Calculated properties

compound  space group  system  theory  remark  result  experimental value
B2 PtAl  Pm-3m  -  PBE  -  density of states within about 0.2 eV of the Fermi level 0.328 states/eV per atom; mean Fermi velocity 10.28 10⁵ m/s  -
TiSnSe4  -  atomically thin sheet, biaxially strained in plane by -1.5%  LDA  -  density of states within about 0.2 eV of the Fermi level 0.207 states/eV per atom; energy relative to the unstrained cell 4.640 meV/atom; mean in-plane stress, positive in tension -1.340 N/m  -
HfSi2C2Sn  P3m1  -  PBEsol  -  density of states within about 0.2 eV of the Fermi level 0.402 states/eV per atom  -
NiAg3  P4/mmm  -1% uniaxial strain along [110]  PBEsol  doubtful  density of states within about 0.2 eV of the Fermi level 0.560 states/eV per atom  -
ordered Sn0.125Si0.875  R3m  with the lattice vectors of GeSi7  LDA  -  density of states within about 0.2 eV of the Fermi level 0.098 states/eV per atom  -
VCo2Si  Fm-3m  -  r2SCAN  -  density of states within about 0.2 eV of the Fermi level 0.637 states/eV per atom; mean Fermi velocity 2.392 10⁵ m/s; spin polarisation near the Fermi level 99.56 %; largest spin moment on one atom 1.177 μB  -
WZrSeTe3  P3m1  -0.75% uniaxial strain along [1-100]  rev-vdW-DF2  -  density of states within about 0.2 eV of the Fermi level 0.348 states/eV per atom  -
ordered K0.5Na1.5Ga3  I4mm  -  LDA  doubtful: the k-mesh, or the interpolation on it, may be too coarse  density of states within about 0.2 eV of the Fermi level 0.075 states/eV per atom  -
TaGeSi  P3_212  -  MS2  -  density of states within about 0.2 eV of the Fermi level 0.347 states/eV per atom  -
ordered Sn0.125Ge0.875  R3  under biaxial strain of +3.6% in the (0001) plane, other dimensions fixed  PBEsol  -  density of states within about 0.2 eV of the Fermi level 0.299 states/eV per atom  -
PtBi (platinum monobismuthide)  P6_3/mmc  with the lattice vectors of PtSn  PBEsol  -  density of states within about 0.2 eV of the Fermi level 0.421 states/eV per atom; mean Fermi velocity 9.041 10⁵ m/s  -
B2 iron monoaluminide  -  -  LDA  -  density of states within about 0.2 eV of the Fermi level 1.076 states/eV per atom; mean Fermi velocity 3.284 10⁵ m/s; spin polarisation near the Fermi level -60.01 %; shear modulus (Hill average) 119.0 GPa; Young's modulus (Hill average) 298.7 GPa; elastic constant C11 306.6 GPa  Young's modulus = 261 GPa (B2)
MnPtNi6  P4/mmm  under 10 GPa pressure  LDA  -  density of states within about 0.2 eV of the Fermi level 1.624 states/eV per atom; spin polarisation near the Fermi level -28.13 %; largest spin moment on one atom 2.825 μB  -
TiNi (nickel titanium)  P4/mmm  -  PBE  -  density of states within about 0.2 eV of the Fermi level 1.381 states/eV per atom; mean Fermi velocity 3.366 10⁵ m/s  -
RbFePBr  Cc  uniaxial strain ε = +3% along [001]  PBE  doubtful  density of states within about 0.2 eV of the Fermi level 0.711 states/eV per atom; energy relative to the unstrained cell 5.357 meV/atom; uniaxial stress, positive in tension 1.932 GPa  -
SnMoSe4  P3m1  under 4 GPa pressure  LDA  doubtful  density of states within about 0.2 eV of the Fermi level 0.265 states/eV per atom  -